Computed values

r2SCAN+U run on LiFe2O3 (P-1) finished: formation energy = -1.7 eV per atom
r²SCAN run on Hf2AlN MAX phase finished: formation energy = -1.2 eV per atom
r²SCAN run on ZrPd2 (I4/mmm) finished: formation energy = -0.8 eV per atom
r2SCAN+D4 run on GeAs (germanium arsenide) (P63mc) finished: formation energy = 0.1 eV per atom
GGA-PBE run on MnCoAs (P-62m) finished: formation energy = -0.2 eV per atom
r²SCAN run on LaLuF6 (Pmn21) finished: formation energy = -4.4 eV per atom
r²SCAN run on CdVO3 (Pnma) finished: formation energy = -2.1 eV per atom
r²SCAN run on Cs2NbOBr5 (P4/nmm) finished: formation energy = -1.8 eV per atom
HSE run on LaLuO3 (lanthanum lutetium oxide) (P3m1) finished: formation energy = -3.5 eV per atom
r²SCAN run on BaPt3Ge (P4/nmm) finished: formation energy = -0.7 eV per atom
GGA-PBE run on CaCu5-type GdCo5 finished: formation energy = -0.1 eV per atom
vdW-DF-cx run on ordered Zr0.5Ti0.5S3 (Pm) finished: formation energy = -1.2 eV per atom